Calculated properties

Within r²SCAN, Na3MgHgSbO6 [C2] is found to have a formation energy of -1.76 eV/atom. Within r²SCAN, a (011) slab of ordered Zr0.25Ti0.75 [Pmmn] is found to have a surface energy of 2.07 J/m2. Within Boltzmann equation in r2SCAN, Sr6ScAl(BO3)6 [R-3] is found to have a share of the lattice thermal conductivity that is tunnelling between modes at 300 K by the Boltzmann equation in r2SCAN of 14.01 %, a ratio of the best direction's lattice thermal conductivity to the worst's at 300 K by the Boltzmann equation in r2SCAN of 1.32, a lattice thermal conductivity in its worst direction at 300 K by the Boltzmann equation in r2SCAN of 2.63 W/(m K), a mean width of the phonons, as a share of their frequency, at 300 K by the Boltzmann equation in r2SCAN of 1.99 % and a mean lattice thermal conductivity in r2SCAN at 300 K of 2.91 W/(m K). VCoSb [F-43m] (start: PBEsol) was studied in G0W0@PBEsol, where its lifetime of electrons at 2 eV by G0W0 from PBEsol equals 1.7 fs, its inelastic mean free path of electrons at 2 eV by G0W0 from PBEsol equals 0.9 nm, its lifetime of holes at 2 eV by G0W0 from PBEsol equals 4.8 fs, its inelastic mean free path of holes at 2 eV by G0W0 from PBEsol equals 0.6 nm and its inelastic mean free path of electrons at 5 eV by G0W0 from PBEsol equals 1.0 nm. LiZn5N4 [P-42m] was studied in r²SCAN, where its density equals 5.72 g/cm³, its energy above competing phases equals 243 meV/atom, its cohesive energy equals 2.70 eV/atom and its states at Fermi level equals 0.34 per eV per atom. Within Boltzmann equation in r2SCAN+rVV10, with Cr's mass set to 27, CrSiS3 [R-3] (temperature: 300, mass of: Cr, mass: 27.0) (remark: without scattering by spins) is found to have a lattice thermal conductivity along b at 300 K by the Boltzmann equation in r2SCAN, with one element's mass changed of 47.80 W/(m K) and a lattice thermal conductivity along c at 300 K by the Boltzmann equation in r2SCAN, with one element's mass changed of 3.06 W/(m K). K7Pd6Se12I [R3m] was studied in HSE06, where its net magnetic moment equals 0.00 μB/atom. Within HSE06, HoHCl2 [P63/mmc] (remark: 4f levels left out) is found to have a computed band gap of 5.40 eV. Within Boltzmann equation in r2SCAN+rVV10, Cs3InSb2 [Immm] (temperature: 300) is found to have a mean lattice thermal conductivity in r2SCAN with dispersion forces at 300 K of 0.31 W/(m K), a lattice thermal conductivity in its worst direction at 300 K by the Boltzmann equation in r2SCAN of 0.29 W/(m K), a ratio of the best direction's lattice thermal conductivity to the worst's at 300 K by the Boltzmann equation in r2SCAN of 1.18, a mean width of the phonons, as a share of their frequency, at 300 K by the Boltzmann equation in r2SCAN of 5.70 % and a share of the lattice thermal conductivity that is tunnelling between modes at 300 K by the Boltzmann equation in r2SCAN of 22.00 %. A (101) slab of Zn2Al2SnAs4Se [I-4m2] was studied in r²SCAN (remark: may be polar), where its surface energy equals 0.65 J/m2. TiVO3 [R3c] was studied in r2SCAN+U, where its net magnetic moment equals 0.00 μB/atom. A (113) slab of Fe8Co7Ni [P4/mmm] was studied in r²SCAN, where its surface energy equals 2.77 J/m2.